Simulation summary

HSE06 predicts that B incorporated on the Ga sublattice complexed with the Be interstitial in wurtzite gallium nitride (P6_3mc) (most stable geometry for each charge state) (remark: not checked against measurements) has a lowest eigenvalue of the elastic dipole tensor in charge state +2, with the Fermi level at the VBM (positive for lattice expansion) of -10.9 eV, a middle eigenvalue of the elastic dipole tensor, charge state +2, E_F at the valence band maximum (positive for lattice expansion) of -3.8 eV and a largest principal value of the elastic dipole tensor in charge state +2 with the Fermi level at the VBM (positive for lattice expansion) of 8.1 eV.